Computed values

titanium disilicide (Fddd), pair made of a titanium vacancy and a boron interstitial defect (V_Ti–Bᵢ), in a hole beside the vacant site, with a the shortest axis and c the longest | RPBE + defect scattering theory (remark: not checked against measurements; another form has nearly the same energy) | orientationally averaged specific residual resistivity (dilute limit): 35.2 μΩ cm per at.%